DFT results

At the HSE06-D3(BJ)//r²SCAN+rVV10 level, a neutral Sc atom on Al's site in clean (11-20)-oriented AlN surface (simulation cell of area 1.07 nm²) (remark: its k-points omit Γ, so the gap may be too wide) shows a calculated gap of the thin slab with its surface states (with Sc in the third atomic layer) of 4.75 eV, a highest occupied level of the slab (with Sc in the third atomic layer, relative to vacuum) of -6.53 eV, a lowest unoccupied level of the slab (with Sc in the third atomic layer, relative to vacuum) of -1.79 eV, a calculated gap of the thin slab with its surface states (with Sc in the fourth atomic layer) of 4.76 eV, a highest occupied level of the slab (with Sc in the fourth atomic layer, relative to vacuum) of -6.60 eV and a lowest unoccupied level of the slab (with Sc in the fourth atomic layer, relative to vacuum) of -1.84 eV.

At the rev-vdW-DF2 level, an ordered monolayer of the carboxylic acid C12H25NO2 (R-COOH → RCOO* + ½ H2, R = 11-aminoundecyl) on unmodified tantalum (110) (coverage 5.21 molecules nm⁻², 2 per surface cell) (remark: this kind of calculation missed its lab check; such tilts were far too large; a carboxylate has bent over, and binds through its carbon too) shows an average angle between the molecular tails and the surface normal of 8 °.

According to RPBE ΔSCF on r²SCAN+rVV10 geometries, an O atom (bonded to H and P; one of 2 alike) of intact adsorbed BuPO3H2 on bare Mo(110) (coverage 0.65 per nm²) (remark: its lab check passed, but had no case like this) has an O 1s core-level binding energy relative to EF (calibrated against one experimental peak) of 533.17 eV.

At the RPBE//rev-vdW-DF2 level, the reaction Si3H8* → SiH3SiHSiH3* + H* on Ru/Si-terminated CsCl-type RuSi(110) precovered with 7.2 Cl per nm² (A = 0.97 nm²) (remark: the barrier may be too high, as the path starts above the reactants' lowest state; the surface itself rearranges; any barrier to entering the layer is left out) shows an apparent activation barrier, referenced to the gas-phase reactant of 0.78 eV.

According to TASK on r²SCAN+rVV10 geometries, HfS2(P-3m1):Re_Hf 11.1%, 1.7×10²¹ cm⁻³ (bulk layered material, ordered neutral dopants, lattice constants fixed at pristine r2SCAN+rVV10 values, SOC neglected) (remark: not checked against measurements) has a folding-corrected conduction band slope dE/dk relative to the undoped band's, at the energy one electron per dopant would fill up to of 0.94, a fraction of spectral weight remaining in the unfolded conduction band at the one-electron-per-dopant filling level of 73 %, a Re-projected weight of the conduction band at the EF expected for one electron per dopant of 24 % and a pre-doping CB weight on the replaced atom at EF for 1 e⁻ per dopant of 8.4 %.

At the r²SCAN level, S on N's site next to a vacancy of N in wurtzite GaN (space group P63mc) (net spin 0 μB at charge +2 and 1 μB at charge +1) (remark: the pair isn't bound at some charges; such values missed their lab check) shows a relaxation energy in charge state +2, from the equilibrium geometry of charge state +1 of 0.71 eV, a Huang–Rhys factor on the q = +2 potential energy surface, starting from the q = +1 structure of 27, an effective mode energy in charge state +2, one-dimensional +2/+1 configuration coordinate of 22 meV, a relaxation energy in charge state +1, from the equilibrium geometry of charge state +2 of 0.65 eV, a Huang–Rhys factor on the q = +1 potential energy surface, starting from the q = +2 structure of 24 and an effective mode energy in charge state +1, one-dimensional +2/+1 configuration coordinate of 23 meV.

At the harmonic transition-state theory on RPBE//rev-vdW-DF2 level, the reaction AlH3(N(CH3)3)* → AlH3* + N(CH3)3* on Al-terminated θ-CuAl2(001) precovered with 21.9 Cu per nm² (1.46 nm² cell) (remark: the surface itself rearranges; the layer rearranges into a lower form than its reference; an adsorbed state may be short-lived; it may split as it lands; the layer has a lower arrangement that the search missed; counts from the reactant's rearranged layer; the layer is metastable; may be too fast, as any rise to the separated fragments isn't counted) shows a log10 kf(200 °C) in s⁻¹ of 5.8, a log10 kf(300 °C) in s⁻¹ of 7.1 and a log10 kf(400 °C) in s⁻¹ of 8.0.

At the r²SCAN level, bulk diffusion of Pd in Ir (remark: this method missed its lab check) shows a migration barrier of the Pd_Ir–V_Ir complex of 2.60 eV.

According to r²SCAN molecular dynamics, the recoil ejection of GeH from the surface of Ge(100)-(2×1), with one SH and one H on each dimer, and every SH on the same side of the row (kick along the outward normal to the group GeH as a whole, which has 3 Ge-Ge bonds to the surface and whose Ge lies 2.34 Å below the highest atom, 1.28 nm² cell at 0 K, one trajectory after a recoil of 7.901 eV) has a net rise of the GeH over the first 126.38 fs of 3.51 angstrom, a net rise of the GeH over the first 156.99 fs of 4.01 angstrom, a net rise of the GeH over the first 190.96 fs of 4.51 angstrom and a net rise of the GeH over the first 228.43 fs of 5.01 angstrom.

At the r²SCAN+rVV10 on rescaled rev-vdW-DF2 geometries level, Sc substituting for one Nb atom in the first layer of the Nb(110) surface (remark: the same calculation in rev-vdW-DF2 missed its lab check on pure metals) shows a substitution energy E_sub (Sc on the Nb site, elemental solid reference states) of -0.34 eV and an energy of the impurity at this site relative to the same kind of site 4.6 Å deep (negative means more stable here) of -1.01 eV.

According to r²SCAN on r²SCAN+rVV10 geometries, a C atom (in C2H7NOSb; bonded to 3 H and N; C-N 1.46 Å) of the adsorbed product of the step O-Sb(NMe2)2* + H2O → O-Sb(NMe2)(OH)* + HNMe2 (earlier: Sb(NMe2)3 binds at O-H and loses NMe2 as HNMe2) on hydroxylated α-cristobalite SiO2(101) (single silanols, 4.9 OH/nm²) (adsorption density 0.61 nm⁻²) (remark: the product may have lower forms) has an atoms-in-molecules (AIM) charge on C in the ground state of 0.30 e.

At the HSE level, a Si dangling bond (backed by three O) with added SH near the interface of SiO2 on Si0.75Ge0.25(001) strained to Si (z = 3.6 Å into amorphous SiO2, with z = 0 at interface 2) (remark: one site in one model; the site was built around H, so may be tight; a lower structure may be missing; its depth differs with its charge; not checked against measurements) shows a passivation reaction energy (negative if exothermic) exchanging atoms with orthorhombic S8 and H2 molecules (Fermi level at mid-gap of Si0.75Ge0.25) of -2.64 eV and a passivation ΔE (exothermic negative) for reaction with H2S giving off 1/2 H2, Fermi level at gap center of Si0.75Ge0.25 of -2.22 eV.

At the r²SCAN-D4//ωB97X-D3(BJ) level, the gas-phase dissociative electron attachment e⁻ + TeCl(NEt2) → TeCl + NEt2⁻ (remark: not checked against measurements) shows a minimum energy thermochemically required for the reaction at 0 K of 1.17 eV.

According to r²SCAN, B substituting for Si at the Σ3 (111)[1-10] symmetric tilt grain boundary in diamond-cubic Si (substituting on the most open Si site, charge -1, one solute atom per 1.16 nm²) (remark: not checked against measurements; no finite-size charge correction) has a segregation energy ΔE_seg from a bulk Si substitutional site (negative if bound) of 0.05 eV.

At the LDA on r²SCAN+rVV10 geometries level, a free-standing rock-salt (Fm-3m) AlN(100) slab with 8 cation layers (2×2 slab model with a 32 Å² cross section, 2 H2O added to each of its two faces) (remark: not checked against measurements) shows a parent bulk energy referenced to wurtzite (P63mc) of 188.1 meV per cation.

According to r²SCAN, an O atom (bonded to 3 Ga; 3.26 Å from the defect) at interstitial H (charge -1; as a hydroxyl; nearest metals Ga at 2.4 Å, Ga at 2.5 Å, Ga at 2.7 Å, Ga at 3.3 Å and Ga at 3.3 Å) in amorphous Ga2O3 (remark: such values missed their lab check; a learned potential made the glass; metals trap two of the electrons; includes a lasting rearrangement of the glass) has a C_Q(¹⁷O) of 5.90 MHz and an EFG asymmetry parameter η of 0.32.

According to r²SCAN, a Zn vacancy defect complexed with the H interstitial in wurtzite ZnO (N↑ − N↓ equivalent to 1 μB at q = 0 and 0 μB at q = -1) (remark: depends on the cell's size; such barriers missed their lab check, and real ones can be far lower) has a classical electron capture barrier at charge 0 from the configuration coordinate diagram of 0.51 eV, a Marcus barrier for electron capture in charge state 0 of 0.66 eV, a hole capture barrier Eb (classical, CCD, initial charge state q = -1) of 0.00 eV and a non-radiative hole-capture barrier by Marcus theory, starting from charge state -1 of 0.00 eV.

At the r²SCAN with half a core hole level, an O atom (neighbours Zn at 1.89 Å (which has 4 O), Zn at 1.97 Å (4 O), In at 2.35 Å (6 O), In at 2.40 Å (6 O)) in amorphous In-Ga-Zn oxide (In:Ga:Zn = 3:1:2) (defect-free, quenched sample 7, 1 eV broadening, energy scale calibrated to ZnO's measured peak) (remark: not checked against measurements; a learned potential made the glass) shows an O K-edge absorption cross section at the 1st of 3 peaks of 0.93 Mb, a X-ray absorption cross-section σ at the 2nd of 3 O K-edge peaks of 1.01 Mb and a photoabsorption cross-section σ at the 3rd of 3 O K-edge peaks of 0.44 Mb.

According to r²SCAN+rVV10, a single Al adatom on Au(100) has a shortest distance to an Au atom at the transition state of the lowest-barrier hop of 2.41 angstrom, an adatom z coordinate at the saddle point of the easiest hop, with the clean surface's topmost atom at z = 0 of 1.80 angstrom, a q_Bader(TS), lowest-barrier hop of 1.19 e and a size of the adatom's Hirshfeld spin moment at the activated state of the easiest hop of 0.00 μ_B.

According to r²SCAN+rVV10, the reaction AsH2C(CH3)3(g) → AsHC(CH3)3* + H* (dissociative adsorption) at the two atoms of one dimer (bare As and bare As) on bare GaAs(001)-β2(2×4) (outermost-layer dimer, 2.55 nm² slab cell) (remark: not checked against measurements) has an overall reaction energy, from the separated reactants to the product of 1.17 eV and an E(product, best site found) − E(separated reactants) of -0.80 eV.

According to HSE06 on r²SCAN+rVV10 geometries, polar orthorhombic (Pca21) HfO2 with Sc on 6.25% of the cation sites and compensating vacancies on 1.56% of the O sites ((111) film at +2% biaxial strain, one quasi-random Hf30Sc2O63 cell, lowest unconstrained path found for polarization reversal in 32 formula units) (remark: not checked against measurements; the path passes a structure below both polar states) has an energy barrier for polarization reversal of 29.2 meV per formula unit.

At the r²SCAN level, Fe substituting for Hf in zircon-type HfSiO4 (total magnetic moment 7 μB for q = +1 and 6 μB for q = 0, metastable configuration at q = 0) (remark: one charge would lose its carrier to a band; depends on the cell's size; from an extrapolated curve; such values missed their lab check) shows a relaxation energy in charge state +1, from the equilibrium geometry of charge state 0 of 0.32 eV and a Huang–Rhys factor on the q = +1 potential energy surface, starting from the q = 0 structure of 3.9.

At the harmonic transition-state theory on r²SCAN+rVV10//rev-vdW-DF2 level, the reaction ScCp3* → Sc(cyclo[CCHCHCHCH])Cp2* + H* on Al/Sc-terminated Al3Sc(111) precovered with 15.3 Al per nm² (2.03 nm² cell) (remark: the same calculation in rev-vdW-DF2 missed its lab check on clean surfaces' barriers; the barrier may be too high, as the path starts above the reactants' lowest state; the surface itself rearranges; a lower path, on which other bonds change too, may exist; the barrier may be too low, as DFT didn't follow the whole path; may be too fast, as any rise to the separated fragments isn't counted) shows a log10 of the reactive sticking coefficient at 300 °C of -4.2.

At the PBEsol on HSE06 geometries level, Fe substituting for Y in cubic Y2O3 (charge -2, spin 3/2, on the Y site with 6 O at a mean 2.28 Å, about C1 symmetry, nucleus: Y with 6 O at 2.25 to 2.36 Å, 3.2 Å from the atom with the most spin, mean of 2 alike) shows a spin-up minus spin-down electron count in the atom's Voronoi cell of -0.044 electrons.

At the r²SCAN molecular dynamics level, the recoil ejection of InBr from the surface of initially bare amorphous InGaZnO4 surface with O replaced by 2 Br (3.4 per nm²) (InBr given 8.879 eV along the outward surface normal as one unit, bound by 3 In-O and 2 In-Br bonds, In 1.86 Å beneath the top atom, 1.16 nm² cell, T = 0 K, one MD run, leaving fragment counted as the kicked atoms and any ligands that stayed on them, without those that detached) (remark: a learned potential made the glass) shows a surface-normal kinetic energy of the escaping fragment at 197.04 fs of 1.04 eV, a surface-normal kinetic energy of the escaping fragment at 248.04 fs of 0.91 eV, a surface-normal kinetic energy of the escaping fragment at 305.03 fs of 0.61 eV, a surface-normal kinetic energy of the escaping fragment at 377.03 fs of 0.55 eV and a surface-normal kinetic energy of the escaping fragment at 440.03 fs of 0.55 eV.

At the PBEsol ΔSCF on r²SCAN+rVV10 geometries level, a surface Hf atom (bonded to 6 O, and to O of the adsorbate; 1.6 Å below the adsorbate-free surface's top heavy atom) beside the adsorbed product of the step O-H* + Ir(acac)3 → O-Ir(acac)2* + Hacac on OH-terminated m-HfO2(-111) (terminal OH: 2.3 nm⁻², bridging OH: 2.3 nm⁻²) (adsorption density 0.76 nm⁻²) (remark: its lab check passed, but had no case like this; its calibration, in a metal, may not carry over; the product may have lower forms; less sure for a transition metal in a compound) shows a Hf 4f7/2 core ionization energy (relative to the vacuum level of the surface with no adsorbate, calibrated using one experimental peak) of 21.07 eV.

According to r²SCAN, an O atom (bonded to 2 Hf at 2.03 to 2.16 Å and 1 Zr at 2.05 Å; 2.9 Å from the defect's centre; 4.2 Å into the orthorhombic Hf0.5Zr0.5O2 from the electrode's outer plane that the polarization points away from) at Al on Zr's site (3.1 Å into the orthorhombic Hf0.5Zr0.5O2 from the electrode's outer plane that the polarization points away from) in a stack of orthorhombic Hf0.5Zr0.5O2 between TiN(111) electrodes with 5.6 more O per nm² (remark: one small model of the interface; the oxide has a head-to-head domain wall) has an oxygen net charge from Bader partitioning of the ground-state density of -1.32 e and a number of electrons gained by the core-ionized atom in bands within ~1 eV of EF of 0.00.

According to RPBE, Mg at the coincidence-site-lattice interface Rh(111)/bcc Ta(110) (area per solute 0.75 nm², surface cell ratio 6:5, relative rotation 19.5°, residual Ta strain -0.4% / -2.4%) (remark: not checked against measurements; an idealized interface, with no sites tried inside the Ta) has a minimum segregation energy over all sites, relative to a substitutional site in bulk Rh (negative if bound) of -0.16 eV.

At the RPBE on rescaled r²SCAN geometries level, a free-standing 2.84 nm thick (111) film of Al2Sc (space group Fd-3m) (25 atomic layers, both faces Al-terminated and cut 1.64 Å above the next Sc layer, 300 K, current along [1-21]) (remark: not checked against measurements) shows a ballistic conductance per unit width of 15.2 G₀/nm, a Sharvin conductance per unit area of 0.410 ×10¹⁵ S/m², a ballistic conductance per unit area relative to bulk of 0.766 and a CRTA conductivity divided by the bulk value at identical τ of 0.633.

According to DD-PBE0 on HSE06 geometries, Si on Zr's site next to interstitial H in monoclinic ZrO2 (space group P21/c) (charge 0, spin 1/2, about C1 symmetry, nucleus: Si with 3 O at 1.63 to 1.66 Å and 1 Zr at 2.87 Å, part of the defect and with the most spin) (remark: this charge is never the stable one; the isotropic part lacks core polarization) has an isotropic hyperfine constant a(²⁹Si) of -1050 MHz and an anisotropic part b of the silicon-29 hyperfine interaction (where A∥ = a + 2b) of -55.4 MHz.

According to PBEsol on HSE06 geometries, Pd substituting for Al in α-Al2O3 (space group R-3c) (charge 0, spin 1/2, about C1 symmetry, nucleus: O with 3 Al at 1.80 to 1.92 Å and 1 Pd at 2.10 Å, 2.1 Å from the atom with the most spin) has an a_iso(¹⁷O) of -71.9 MHz, an anisotropic part b of the ¹⁷O hyperfine interaction (A∥ = a_iso + 2b) of -24.4 MHz, a ¹⁷O nuclear quadrupole coupling e²Qq/h of 2.46 MHz and a spin-up minus spin-down electron count in the atom's Voronoi cell of 0.146 electrons.

According to harmonic transition-state theory on rev-vdW-DF2, TaCl5* dissociation into TaCl4* and Cl* on Si-terminated TaSi2(10-12) with 13.8 preadsorbed H atoms per nm² (A = 1.53 nm²) (remark: this method missed its lab check on clean surfaces' barriers; the surface itself rearranges; any barrier to entering the layer is left out; may be too fast, as any rise to the separated fragments isn't counted) has a log10(sr) at 300 °C, with sr the reactive sticking coefficient without blocking by the layer of -5.6.